r2SCAN gives Mg2Pd5GeSi2 (P4/mbm) a spectral width of the indefinite-permittivity range of 0.00 eV and a mean imaginary dielectric constant ε₂ due to interband transitions at wavelengths of 800 to 2500 nm of 50. r2SCAN gives Al₃Cu₁₀ (P6₃/m) a formation energy of -0.19 eV per atom. r2SCAN predicts that Er2Mo3O10(SeO3)2·H2O (P21/m) has a shear modulus of 40.7 GPa, an E of 104 GPa, a Poisson's ratio (μ) of 0.28, a crystal density of 5.23 g/cm3, a K of 78.0 GPa and a universal anisotropy index A^U of 0.60. r²SCAN+U+rVV10 gives VMnBr₄ (P2/m) a maximum sphere-projected spin moment of 4.54 μB. HSE06 predicts that MoTlLiBr₆ (P3̄) has a computed minimum direct band gap of 0.94 eV. r2SCAN gives GaY₆Se₂S₃ (C2/m) a shortest Y–S bond length of 2.78 Å, a shortest Y–Ga bond length of 2.81 Å and a shortest Y–Se bond length of 2.90 Å. r2SCAN predicts that Al₃Co₄Ta (I4/mmm) has a formation energy of -0.49 eV per atom. r2SCAN predicts that SnNiSb (Pmn2₁) has a shear modulus of 31.2 GPa, an E of 83.8 GPa, a Poisson's ratio (μ) of 0.34, a crystal density of 7.95 g/cm3, a K of 86.4 GPa and a universal anisotropy index A^U of 13.